4H-SiC (P63mc), started as P63mc by SevenNet-0 (machine-learned potential) => structural energy difference relative to the R3m form 1.32 meV/atom